We ran DFT-PBEsol on Al2InPSb2 (space group Imm2, No. 44) and found that its S-wave velocity of the polycrystalline material is 2.602 km/s and its θD^el is 285.6 K.